{"formula": "α-phase PdCl2(110)", "case": "reaction Pd* + Cl* + H(Me2amd)(g) → Pd(Me2amd)* + HCl(g) (Me2amd = N,N'-dimethylacetamidinate) at a top Pd atom (originally bonded to 4 Cl), cell area 1.55 nm²", "xc": "rev-vdW-DF2//r2SCAN+rVV10", "remark": "not checked against measurements", "reaction energy of the ligand's uptake [eV]": 0.19}
{"formula": "wurtzite GaN", "sg": "P63mc", "case": "Fe on Ga's site next to interstitial N, charge -1, spin 3/2, about Cs symmetry, nucleus: Ga with 4 N at 1.92 to 1.96 Å, 3.06 Å from the atom with the most spin, mean of 2 alike", "xc": "PBEsol on HSE06 geometries", "remark": "the isotropic part lacks core polarization", "isotropic hyperfine parameter a(⁶⁹Ga) [MHz]": 11.1, "dipolar hyperfine coupling T(⁶⁹Ga) (A∥ = A_iso + 2T) [MHz]": 0.97}
{"formula": "conversion of adsorbed N2O to adsorbed N2 plus adsorbed oxygen on Ru(0001) covered beforehand by 0.6 p-cymene per nm²", "case": "1.59 nm² cell, cymene: p-cymene", "xc": "optB88-vdW//rev-vdW-DF2", "remark": "the same calculation in rev-vdW-DF2 missed its lab check on clean surfaces' barriers", "reaction barrier measured from the adsorbed reactant [eV]": 0.09, "transition-state energy relative to the separately adsorbed products [eV]": 3.04}
{"formula": "W substituting for Mo in an amorphous Al2O3 capacitor with Mo(110) electrodes and 6.2 additional O atoms per nm²", "case": "at interface 1, in the electrode monolayer next to the oxide, with 6 Mo–defect and 3 O–defect bonds, 8.9×10¹³ cm⁻²", "xc": "PBEsol", "remark": "one site in one model", "net Bader charge of the W atom [e]": 0.65}
{"formula": "2H polytype of MoS2 (P63/mmc) with zirconium replacing 12.5% of the molybdenum (2.3×10²¹ dopant atoms per cm³)", "case": "periodically doped bulk layered solid, neutral dopants, cell held at the pristine r2SCAN+rVV10 size and shape, no spin-orbit interaction", "xc": "HSE06 on r2SCAN+rVV10 geometries", "remark": "not checked against measurements; its carriers are neither clearly free nor bound", "energy separation of filled and empty bands in the doped crystal at the calculated k-points [eV]": 0.179}
{"formula": "hafnon (HfSiO4)", "case": "(P_Si–B_Si) defect complex, ground-state structure at each charge state q", "xc": "DD-r2SCAN", "remark": "not checked against measurements", "V_rel (q = 0) [Å3]": -8.6, "formation energy sensitivity to equibiaxial tensile strain in the (001) plane for the defect with charge 0, ∂E_form/∂ε [meV/%]": 91, "dE_f/dε for uniaxial stress ∥ [100] (ε > 0 in tension, q = 0, min. over orientations) [meV/%]": 41, "strain sensitivity of the defect formation energy under [100] uniaxial tensile stress, signed maximum over orientations (q = 0) [meV/%]": 45}
{"formula": "Ga vacancy near the interface of Al2O3 on In0.5Ga0.5As(001) with As surface termination", "case": "depth 2.4 Å into In0.5Ga0.5As from interface 1 (top As-terminated In0.5Ga0.5As(001)/Al2O3 interface), bonded to 4 As", "xc": "HISS", "remark": "one site in one model; a metastable level in HSE06; includes a wider rearrangement of the stack; the carrier is trapped on other atoms nearby; not converged with the cell's size; the same calculation in HSE06 missed its lab check", "energy of the -2/-3 transition level relative to the valence-band edge of In0.5Ga0.5As [eV]": 0.77}
{"formula": "perovskite CaTiO3 with 1 Bi and 1 K for Ca per 8 formula units", "case": "lowest-energy configuration found, zero stress, space group Pmm2", "xc": "r2SCAN+rVV10", "remark": "not checked against measurements; functionals give different space groups", "mean distance between calcium and its coordinating neighbours [Å]": 2.471, "shortest Ca–ligand distance [Å]": 2.330, "effective number of neighbours coordinating calcium": 7.6, "max. Ca displacement from ideal site [Å]": 0.55, "mean distance between bismuth and its coordinating neighbours [Å]": 2.396, "shortest Bi–ligand distance [Å]": 2.254}
{"formula": "Zn substituting for Al near the a-Al2O3/a-InGaZnO4 interface", "case": "0.4 Å into the amorphous Al2O3 from interface 2, at a site bonded to 4 O, Fermi level at the VBM of amorphous InGaZnO4, against hcp Zn and fcc Al", "xc": "HISS", "remark": "one site in one model; a hybrid's energy for a metal is a doubtful reference; not checked against measurements", "formation energy, charge state +1 [eV]": 4.56, "formation energy, charge state -1 [eV]": 7.90}
{"formula": "rutile GeO2", "sg": "P4_2/mnm, tetragonal", "case": "V_Ge center, N↑ − N↓ equivalent to 2 μB at q = 0 and 1 μB at q = -1", "xc": "DD-r2SCAN", "remark": "the same atoms are lower as another defect; such values missed their lab check", "relaxation energy in charge state 0, from the equilibrium geometry of charge state -1 [eV]": 1.18, "dimensionless Huang–Rhys coupling constant S for the defect relaxing in charge state 0 from its charge -1 geometry": 25, "energy of the effective phonon mode at charge 0, 1D configuration coordinate for the 0/-1 transition [meV]": 40, "relaxation energy in charge state -1, from the equilibrium geometry of charge state 0 [eV]": 1.47, "dimensionless Huang–Rhys coupling constant S for the defect relaxing in charge state -1 from its charge 0 geometry": 30, "energy of the effective phonon mode at charge -1, 1D configuration coordinate for the 0/-1 transition [meV]": 43}
{"formula": "α-Al2O3", "case": "(Zn_Al–Ca_Al) defect complex, charge -1, spin 1/2, about C1 symmetry, nucleus: O with 4 Al at 1.85 to 1.98 Å, 2.58 Å from the atom with the most spin", "xc": "r2SCAN on HSE06 geometries", "remark": "in a test radical the isotropic part was over 25% off the all-electron value", "Fermi contact hyperfine coupling a_iso of ¹⁷O [MHz]": -6.02, "anisotropic part b of the ¹⁷O hyperfine interaction (A∥ = a_iso + 2b) [MHz]": -6.44}
{"formula": "Si", "case": "(O_i–N_Si) defect complex, N↑ − N↓ equivalent to 1 μB at q = 0 and 0 μB at q = -1", "xc": "r²SCAN", "remark": "such energies were too low in their lab check", "vertical defect-to-conduction-band transition energy, initial charge -1 [eV]": 0.28, "Eem^vert (h⁺ capture, initial q = -1) [eV]": 0.50}